Simulation summary

The (0 0 1) surface plane of NbPt8 intermetallic in I4/mmm, tetragonal (t_film = 5.9 Å) was studied in r2SCAN, where its ⟨d_NN⟩ equals 2.712 Å, its slab thickness d between the centres of the outermost atoms equals 3.915 Å and its smallest interatomic separation equals 2.681 Å.
The (110) surface of Ag3Cu in P4/mmm (8.0 Å film) was studied in optB86b-vdW, where its calculated E_g equals 0.0 eV.
ZnCd4S4Se in R3m, rhombohedral was studied in Stillinger-Weber (force field), where its cell volume per atom equals 24 Å3/atom.
La3ZnAl3Si2 (lanthanum zinc aluminum silicide) in P-62m, hexagonal was studied in PBEsol, where its E_form equals -0.6 eV/atom.